Simulation summary

compound, case, method, remark, "free energy of reaction (each gas at 1 bar, 25 °C) [eV]", "free energy of reaction (each gas at 1 bar, 400 °C) [eV]", "free energy of reaction (each gas at 1 bar, 900 °C) [eV]"
amorphous Si2N2O, "reaction Si-O + CH3OH → Si-OCH3 + H-O of one molecule with one Si-O bond, at one 1.61 Å bond picked as typical, with the attacked Si bonded to 3 O and 1 N, and the leaving O to 2 Si at an angle of 114° to the bond", r²SCAN+rVV10, this method missed its lab check on reaction energies; a learned potential made the glass; the attacked bond doesn't fully break, 2.83, 3.62, 4.63
a-GeSe, "reaction Ge-Ge + H2O → Ge-OH + H-Ge of one molecule with one Ge-Ge bond, selected typical bond: 2.5 Å, target Ge coordination: 2 Se and 2 Ge, leaving Ge coordination: 2 Se and 2 Ge, angles to the bond at the leaving atom: 92°, 99°, 144°", r²SCAN+rVV10, this method missed its lab check on reaction energies; a learned potential made the glass, 1.10, 1.70, 2.44
a-Hf2Si2O5N2, "reaction Hf-O + NH3 → Hf-NH2 + H-O of one molecule with one Hf-O bond, at one 1.89 Å bond picked as typical, with the attacked Hf bonded to 3 O and 2 N, and the leaving O to 1 Si and 1 Hf at an angle of 157° to the bond", r²SCAN+rVV10, this method missed its lab check on reaction energies; a learned potential made the glass; the search is unsure in glasses with a metal; the attacked bond doesn't fully break, 1.61, 2.24, 3.03
"silicon (amorphous, hydrogenated, 10 at.% H, cell formula H12Si108)", "reaction Si-Si + HCl → Si-Cl + H-Si of one molecule with one Si-Si bond, scission of a representative 2.37 Å Si–Si bond, attacked end attached to 4 Si, leaving end to 4 Si at 90°, 96° and 116° relative to the scissile bond", r²SCAN+rVV10, this method missed its lab check on reaction energies; a learned potential made the glass; some cells of the glass have a lower form; the molecule splits at another bond first, 1.58, 2.16, 2.90
a-GeO2, "reaction Ge-O + HCl → Ge-Cl + H-O of one molecule with one Ge-O bond, one bond chosen for product stability, 1.74 Å long, coordination 4 O at the attacked Ge and 2 Ge at the leaving O, angle at that O 136°", r²SCAN+rVV10, this method missed its lab check on reaction energies; a learned potential made the glass; the attacked bond doesn't fully break, -0.43, 0.14, 0.87
amorphous SiOₓ with x = 1.75 (modelled as Si40O70), "reaction Si-Si + HBr → Si-Br + H-Si of one molecule with one Si-Si bond, at one 2.38 Å bond picked as typical, with the attacked Si bonded to 3 O and 1 Si, and the leaving Si to 3 O and 1 Si at angles of 107°, 108° and 118° to the bond", r²SCAN+rVV10, this method missed its lab check on reaction energies; the glass is a bond-switching model, 1.00, 1.62, 2.42
a-HfAl2O5, "reaction Hf-O + HCl → Hf-Cl + H-O of one molecule with one Hf-O bond, one typical site: 2.07 Å bond, attacked Hf with 7 O neighbors, leaving O with 1 Al and 2 Hf neighbors, angles to the bond 109° and 114°", r²SCAN+rVV10, this method missed its lab check on reaction energies; a learned potential made the glass; other bonds change too; the search is unsure in glasses with a metal; the molecule falls apart with no barrier; the attacked bond doesn't fully break, 2.38, 3.00, 3.79
a-Na2Si2O5, "reaction Na-O + HF → Na-F + H-O of one molecule with one Na-O bond, attack at Na in 5-fold O coordination, breaking a typical 2.23 Å bond to O, which has 1 Si and 3 Na nearest neighbors and bond angles of 97°, 97° and 134° with that bond", r²SCAN+rVV10, this method missed its lab check on reaction energies; a learned potential made the glass; other bonds change too; the search is unsure in glasses with a metal; the molecule falls apart with no barrier; the attacked bond doesn't fully break, -0.54, 0.04, 0.80